Pd4B (palladium boride) (Pm), (001) face by DFT-r2SCAN (remark: on the B side of (001), C next to Pd, O to B, at a higher saddle than the lowest, with the bond at 1.60 Å) => energy of the CO2 dissociation transition state with the r2SCAN functional 0.39 eV